DFT results

When Cu6La6O17 [C2/m] is calculated with r2SCAN+rVV10, the elongation of the equilibrium shape is 1.18, the flatness of the equilibrium shape is 1.054, the share of the equilibrium shape on its main form of face is 28 %, the mean surface energy of the equilibrium shape is 1.13 J/m², the formation energy of a 5 nm particle is -2.156 eV per atom and the sphericity of the equilibrium shape is 0.92. When WVZr [Imma] is calculated with r2SCAN+rVV10, the elongation of the equilibrium shape is 1.02, the flatness of the equilibrium shape is 1.01, the mean surface energy of the equilibrium shape is 2.826 J/m², the formation energy of a 5 nm particle is 0.319 eV per atom and the sphericity of the equilibrium shape is 0.97. When Co5Fe [Cmmm] is calculated with r2SCAN meta-GGA, the elongation of the equilibrium shape is 1.08, the flatness of the equilibrium shape is 1, the share of the equilibrium shape on its main form of face is 36 %, the mean surface energy of the equilibrium shape is 2.607 J/m², the formation energy of a 5 nm particle is 0.210 eV per atom and the sphericity of the equilibrium shape is 0.96. When Ga2Th [P6/mmm] is calculated with r2SCAN meta-GGA, the elongation of the equilibrium shape is 1, the flatness of the equilibrium shape is 1.04, the mean surface energy of the equilibrium shape is 1.23 J/m², the formation energy of a 5 nm particle is -0.511 eV per atom, the sphericity of the equilibrium shape is 0.91 and the share of the equilibrium shape on {0001} is 0.1 %. When SnZnMgO4 [Imma] is calculated with r2SCAN meta-GGA, the elongation of the equilibrium shape is 1.028, the flatness of the equilibrium shape is 1.24, the share of the equilibrium shape on its main form of face is 32 %, the mean surface energy of the equilibrium shape is 1.43 J/m², the formation energy of a 5 nm particle is -1.998 eV per atom and the sphericity of the equilibrium shape is 0.92. When HfSc2N [Immm] is calculated with r2SCAN meta-GGA, the elongation of the equilibrium shape is 1.03, the flatness of the equilibrium shape is 1.214, the share of the equilibrium shape on its main form of face is 33 %, the mean surface energy of the equilibrium shape is 1.58 J/m², the formation energy of a 5 nm particle is -0.768 eV per atom and the sphericity of the equilibrium shape is 0.91. When Zr5Pb2C3 [R-3m] is calculated with r2SCAN meta-GGA, the elongation of the equilibrium shape is 1.03, the flatness of the equilibrium shape is 1, the share of the equilibrium shape on its main form of face is 36.9 %, the mean surface energy of the equilibrium shape is 1.65 J/m², the formation energy of a 5 nm particle is -0.621 eV per atom and the sphericity of the equilibrium shape is 0.92. When Zr3CTe [Cmcm] is calculated with r2SCAN+rVV10, the elongation of the equilibrium shape is 1.19, the flatness of the equilibrium shape is 1.41, the share of the equilibrium shape on its main form of face is 32 %, the mean surface energy of the equilibrium shape is 1.57 J/m², the formation energy of a 5 nm particle is -0.687 eV per atom and the sphericity of the equilibrium shape is 0.90. When Cu6Ca2P5 [I4/mmm] is calculated with r2SCAN+rVV10, the elongation of the equilibrium shape is 1, the flatness of the equilibrium shape is 1.45, the share of the equilibrium shape on its main form of face is 81 %, the mean surface energy of the equilibrium shape is 0.884 J/m², the formation energy of a 5 nm particle is -0.444 eV per atom and the sphericity of the equilibrium shape is 0.88. We ran r2SCAN meta-GGA on Ir3La7 [P63mc] and found that its elongation of the equilibrium shape is 1.01, its flatness of the equilibrium shape is 1, its share of the equilibrium shape on its main form of face is 39.3 %, its mean surface energy of the equilibrium shape is 0.84 J/m², its formation energy of a 5 nm particle is -0.443 eV per atom and its sphericity of the equilibrium shape is 0.96. We ran r2SCAN meta-GGA on Sc3GeN2 [P63/mmc] and found that its elongation of the equilibrium shape is 1.61, its flatness of the equilibrium shape is 1, its share of the equilibrium shape on its main form of face is 56 %, its mean surface energy of the equilibrium shape is 1.64 J/m², its formation energy of a 5 nm particle is -1.516 eV per atom and its sphericity of the equilibrium shape is 0.91. We ran r2SCAN+rVV10 on Ga3Y5 [P63/mcm] and found that its elongation of the equilibrium shape is 1, its flatness of the equilibrium shape is 1.13, its share of the equilibrium shape on its main form of face is 25 %, its mean surface energy of the equilibrium shape is 1.271 J/m², its formation energy of a 5 nm particle is -0.331 eV per atom and its sphericity of the equilibrium shape is 0.98. We ran r2SCAN meta-GGA on β-Al9Mn3Si and found that its elongation of the equilibrium shape is 1.06, its flatness of the equilibrium shape is 1, its share of the equilibrium shape on its main form of face is 31 %, its mean surface energy of the equilibrium shape is 1.471 J/m², its formation energy of a 5 nm particle is -0.073 eV per atom and its sphericity of the equilibrium shape is 0.97. We ran r2SCAN meta-GGA on V2In [I4/mmm] and found that its elongation of the equilibrium shape is 1.02, its flatness of the equilibrium shape is 1, its share of the equilibrium shape on its main form of face is 23 %, its mean surface energy of the equilibrium shape is 1.78 J/m², its formation energy of a 5 nm particle is 0.198 eV per atom and its sphericity of the equilibrium shape is 0.97. We ran r2SCAN meta-GGA on delafossite CrPdO2 and found that its elongation of the equilibrium shape is 1.37, its flatness of the equilibrium shape is 1, its mean surface energy of the equilibrium shape is 1.475 J/m², its formation energy of a 5 nm particle is -1.554 eV per atom and its sphericity of the equilibrium shape is 0.89. When FeB-type LaSi [Pnma] is calculated with r2SCAN+rVV10, the elongation of the equilibrium shape is 1.07, the flatness of the equilibrium shape is 1.13, the share of the equilibrium shape on its main form of face is 27 %, the mean surface energy of the equilibrium shape is 1.117 J/m², the formation energy of a 5 nm particle is -0.593 eV per atom and the sphericity of the equilibrium shape is 0.95. We ran r2SCAN meta-GGA on W3Sc2Si4 [Pnma] and found that its elongation of the equilibrium shape is 1.04, its flatness of the equilibrium shape is 1.004, its share of the equilibrium shape on its main form of face is 20 %, its mean surface energy of the equilibrium shape is 2.10 J/m², its formation energy of a 5 nm particle is -0.345 eV per atom and its sphericity of the equilibrium shape is 0.95. When Gd3MgRu2 [P4/mmm] is calculated with r2SCAN meta-GGA, the elongation of the equilibrium shape is 1, the flatness of the equilibrium shape is 1.55, the share of the equilibrium shape on its main form of face is 45 %, the mean surface energy of the equilibrium shape is 0.97 J/m², the formation energy of a 5 nm particle is -0.047 eV per atom and the sphericity of the equilibrium shape is 0.88. When Sc4SeS2 [R-3m] is calculated with r2SCAN meta-GGA, the elongation of the equilibrium shape is 1.13, the flatness of the equilibrium shape is 1, the share of the equilibrium shape on its main form of face is 97 %, the mean surface energy of the equilibrium shape is 0.72 J/m², the formation energy of a 5 nm particle is -1.594 eV per atom and the sphericity of the equilibrium shape is 0.81. We ran r2SCAN meta-GGA on Ga4Ba3O9 [P-1] and found that its elongation of the equilibrium shape is 1.12, its flatness of the equilibrium shape is 1.2, its share of the equilibrium shape on its main form of face is 18 %, its mean surface energy of the equilibrium shape is 0.84 J/m², its formation energy of a 5 nm particle is -2.414 eV per atom and its sphericity of the equilibrium shape is 0.922. We ran r2SCAN meta-GGA on TiFeGe2 [Pbam] and found that its elongation of the equilibrium shape is 1.04, its flatness of the equilibrium shape is 1.038, its share of the equilibrium shape on its main form of face is 25 %, its mean surface energy of the equilibrium shape is 1.41 J/m², its formation energy of a 5 nm particle is -0.194 eV per atom and its sphericity of the equilibrium shape is 0.95. We ran r2SCAN meta-GGA on CaFe2O4 [Pnma] and found that its elongation of the equilibrium shape is 1, its flatness of the equilibrium shape is 1.274, its mean surface energy of the equilibrium shape is 1.15 J/m², its formation energy of a 5 nm particle is -2.043 eV per atom and its sphericity of the equilibrium shape is 0.93. We ran r2SCAN meta-GGA on HfBa2O4 [I4/mmm] and found that its elongation of the equilibrium shape is 1, its flatness of the equilibrium shape is 1.6, its share of the equilibrium shape on its main form of face is 44 %, its mean surface energy of the equilibrium shape is 0.85 J/m², its formation energy of a 5 nm particle is -3.298 eV per atom and its sphericity of the equilibrium shape is 0.86. When IrYO4 [P21/c] is calculated with r2SCAN meta-GGA, the elongation of the equilibrium shape is 1.08, the flatness of the equilibrium shape is 1.1, the share of the equilibrium shape on its main form of face is 22 %, the mean surface energy of the equilibrium shape is 1.272 J/m², the formation energy of a 5 nm particle is -1.982 eV per atom and the sphericity of the equilibrium shape is 0.93.